Computed values

| Compound | Symmetry | Theory | Electron-phonon resistivity at 300 K along the direction of highest conductivity [micro-ohm cm] |
|---|---|---|---|
| La₂Rh₂Ge | No. 15 | r2SCAN meta-GGA | 153.31 |